First-principles data

CsKS in R-3m / PBEsol / ΘD (elastic) 160.1 K
cubic AgCuSi in F-43m / PBEsol / ΘD (elastic) 278.3 K
orthorhombic TiPtNi2 in Cmcm / PBEsol / ΘD (elastic) 413.3 K
tetragonal Li2CdI4 in I-42m / PBEsol / ΘD (elastic) 105.2 K
tetragonal BaSrSn2N4 in I-4 / PET-OMAD-S (machine-learned potential) / ΘD (elastic) 287.6 K
trigonal C2GeSi9 in P3m1 / HSE06 / ΘD (elastic) 663.6 K
tetragonal ZrAg2Ga in I4/mmm / PBEsol / ΘD (elastic) 218.7 K
trigonal Mg3Zn3S5Se in P3m1 / PBEsol / ΘD (elastic) 316.8 K
BeHgS2 in I-42d / PBEsol / ΘD (elastic) 297.6 K
ScInAlN3 in P3m1 / PBEsol / ΘD (elastic) 695.7 K
tetragonal W2MnCo3Ga2 in I4mm / MACE-MPA-0 (machine-learned potential) / ΘD (elastic) 379.6 K
TaNbSb2O10 in Amm2 / PBEsol / ΘD (elastic) 301.8 K